Computed values

formula & system & method & remark & perpendicular height of scandium measured from the outermost atoms of the clean surface [Å] & distance of Sc from the ideal lattice position [Å] & nearest Sc–Si separation [Å] & Bader charge of the scandium atom [e] & maximum atomic displacement d$_{max}$ in the host [Å] \\
\hline
Sc in place of one Co atom 3.8 Å below the Si-terminated CoSi2(111) surface & Sc relaxes off the site & rev-vdW-DF2 & a host atom moved far off its site & -2.94 & 0.84 & 2.52 & 1.28 & 1.21 \\